Computed values

transition-state theory on optB88-vdW//r2SCAN+rVV10 predicts that dimethylbis(methylcyclopentadienyl)hafnium adsorbed on a full inhibitor layer of bis(dimethylamino)dimethylsilane (bound by SiMe2(NMe2)2 + H* → SiC4H12N* + C2H7N; 1.7 per nm²) on amorphous HfO₂ with 6.7 OH/nm² (cell footprint 1.19 nm²) (remark: not checked against measurements; crowded by its periodic images; one patch of a glass that a learned potential made; with estimated vibrations) has a Arrhenius activation energy of molecular desorption (250 °C) of 0.83 eV, a log10 of the rate constant of molecular desorption in s⁻¹ (150 °C) of 8.5, a log10 of the rate constant of molecular desorption in s⁻¹ (250 °C) of 10.4 and a log10 of the rate constant of molecular desorption in s⁻¹ (350 °C) of 11.7. r2SCAN meta-GGA gives an In atom (with a share of the trapped electrons; neighbours O at 2.12, 2.12, 2.16 and 2.50 Å; nearest metal Zn at 2.69 Å; 1.7 Å from the defect) at an O vacancy holding one H (charge -1; as H on metal; the missing O was bonded to 2 In and 2 Zn; nearest metals In at 1.7 Å, Zn at 1.8 Å, In at 2.1 Å, Zn at 2.3 Å and Ga at 3.4 Å) in InGaZnO₄ in a low-density amorphous state at 5.24 g/cm³ (remark: not checked against measurements; a learned potential made the glass; it may ionize in a larger cell; metals trap two of the electrons, and in HSE06 such forms are almost never as stable as charge +1; without the cell's charged background, about 0.2 eV higher per unit of positive charge; with the core hole its sign may differ) an initial-state In 1s binding-energy shift (relative to its element's mean in the defect-free film) of -0.23 eV and an initial-state In 1s binding-energy shift (relative to the same atom without the defect) of 0.13 eV.